With harmonic transition-state theory on RPBE//rev-vdW-DF2, we obtain for *CH3Br → *CH3 + *Br on Mo3Si(110) (Si-terminated) a log10 of the rate constant of the forward reaction in s⁻¹ at 200 °C of 3.0, a log10 of the rate constant of the forward reaction in s⁻¹ at 300 °C of 4.8, a log10 of the rate constant of the forward reaction in s⁻¹ at 400 °C of 6.0, a log10 of the backward rate constant in site⁻¹ s⁻¹ at 300 °C and unit coverages of -6.4 and a log10 of the reactive sticking probability at 300 °C of -10.8.
With harmonic transition-state theory on r²SCAN+rVV10//rev-vdW-DF2, we obtain for the reaction Ru(acac)2(CO)2* → Ru(acac)(CO)2* + acac* on Ru/Si-terminated CsCl-type RuSi(110) (acac: acetylacetonate) (remark: the same calculation in rev-vdW-DF2 missed its lab check on barriers; DFT didn't follow the whole path) a log10 of the rate constant of the forward reaction in s⁻¹ at 200 °C of 6.6, a log10 of the rate constant of the forward reaction in s⁻¹ at 300 °C of 7.7, a log10 of the rate constant of the forward reaction in s⁻¹ at 400 °C of 8.4, a log10 of the backward rate constant in site⁻¹ s⁻¹ at 300 °C and unit coverages of -7.1 and a log10 of the reactive sticking probability at 300 °C of -2.9.
Calculations on the reaction Mo((CH3)3CN)(N(CH3)2)* → Mo((CH3)3CN)* + N(CH3)2* on Mo(321) with harmonic transition-state theory on rev-vdW-DF2 (remark: this method missed its lab check on barriers; a ligand is bound by another atom than usual) yield a log10 of the rate constant of the forward reaction in s⁻¹ at 200 °C of 4.4, a log10 of the rate constant of the forward reaction in s⁻¹ at 300 °C of 6.1 and a log10 of the rate constant of the forward reaction in s⁻¹ at 400 °C of 7.2.
With harmonic transition-state theory on r²SCAN+rVV10//rev-vdW-DF2, we obtain for the reaction RuCp(CO)* → Ru(CO)* + (Cp)* on Ru(10-15) (remark: the same calculation in rev-vdW-DF2 missed its lab check on barriers) a log10 of the rate constant of the forward reaction in s⁻¹ at 200 °C of 4.9, a log10 of the rate constant of the forward reaction in s⁻¹ at 300 °C of 6.4, a log10 of the rate constant of the forward reaction in s⁻¹ at 400 °C of 7.5 and a log10 of the backward rate constant in site⁻¹ s⁻¹ at 300 °C and unit coverages of 7.6.